CuGeAsTe (R3m, No. 160), C-on-As substitution, substituted fraction x = 1/7
functional: DFT (LDA)
density of states N(E) averaged over approximately E$_F$ ± 0.4 eV: 0.312 states/eV per atom